When atomic bromine on bare m-ZrO2(-111) (coverage 0.75 per nm²) is calculated with r2SCAN+rVV10, the shortest bond from adsorbate Br to surface Zr is 2.87 Å.